Calculated properties

[HSE06] trigonal K3HgNi2F9 (space group No. 164): calculated VBM–CBM gap = 4.52 eV
[HSE06] trigonal SnP3O9 (space group No. 149): calculated VBM–CBM gap = 4.65 eV
[HSE06] triclinic C20H34N4O4S2 (space group No. 2): calculated VBM–CBM gap = 4.16 eV
[HSE06] GaCrTiO6 (space group P42nm): calculated VBM–CBM gap = 1.08 eV
[HSE06] Na3MoO3F3 (space group R3): calculated VBM–CBM gap = 5.59 eV
[r²SCAN+rVV10] monoclinic Tl3Fe2Se4 (space group No. 12): calculated VBM–CBM gap = 0.71 eV
[HSE06] monoclinic MnOF (space group No. 6): calculated VBM–CBM gap = 0.00 eV
[HSE06] hexagonal La2BiAs (space group No. 194): calculated VBM–CBM gap = 0.00 eV
[HSE06] monoclinic CsSrAsS4 (space group No. 11): calculated VBM–CBM gap = 3.17 eV
[r²SCAN] V5Cr4Ni (space group P4/mmm): calculated VBM–CBM gap = 0.00 eV
[HSE06] rhombohedral Cs3Tb3NpS8 (space group No. 166) (remark: 4f levels left out): calculated VBM–CBM gap = 2.91 eV
[HSE06] triclinic MgSb2O2(PO4)2 (space group No. 1): calculated VBM–CBM gap = 3.91 eV
[HSE06] tetragonal SrPbMo2O8 (space group No. 119): calculated VBM–CBM gap = 4.85 eV
[r²SCAN] orthorhombic La2PdZn5 (space group No. 63): calculated VBM–CBM gap = 0.00 eV
[HSE06] monoclinic C8H6ClNO (space group No. 14): calculated VBM–CBM gap = 4.19 eV
[HSE06] tetragonal Ac2PtN2 (space group No. 139): calculated VBM–CBM gap = 0.39 eV
[r²SCAN+rVV10] hexagonal ordered NbSe1.5S0.5 (space group No. 187): calculated VBM–CBM gap = 0.00 eV
[HSE06] LaGdS3 (space group Pnma): calculated VBM–CBM gap = 1.64 eV
[HSE06] monoclinic SrNi2O4 (space group No. 11): calculated VBM–CBM gap = 2.03 eV
[HSE06] monoclinic Cs3Rb3ZnCoO5 (space group No. 8): calculated VBM–CBM gap = 2.51 eV
[HSE06] N2H9InP2O8 (space group Fdd2): calculated VBM–CBM gap = 5.97 eV
[r²SCAN+rVV10] C2O2Cl4 (space group P21/c): calculated VBM–CBM gap = 5.14 eV
[HSE06] tetragonal Eu4Bi2O (space group No. 139): calculated VBM–CBM gap = 0.00 eV
[HSE06] Ni4InSe8 (space group F-43m): calculated VBM–CBM gap = 0.00 eV
[r²SCAN] hexagonal NbZn15 (space group No. 187): calculated VBM–CBM gap = 0.00 eV
[HSE06] monoclinic C12H6O4S2 (space group No. 14): calculated VBM–CBM gap = 3.04 eV
[r²SCAN] monoclinic Zr3Co4As4 (space group No. 6): calculated VBM–CBM gap = 0.00 eV
[HSE06] CuSbSe (space group Pnma): calculated VBM–CBM gap = 0.49 eV
[HSE06] rhombohedral TlInSn2Br6 (space group No. 146): calculated VBM–CBM gap = 3.30 eV
[HSE06] monoclinic Ca2NiSbO6 (space group No. 11): calculated VBM–CBM gap = 0.76 eV
[HSE06] tetragonal LaPaN2Te (space group No. 107): calculated VBM–CBM gap = 2.04 eV
[HSE06] MgNi2O4 (space group Cm): calculated VBM–CBM gap = 1.44 eV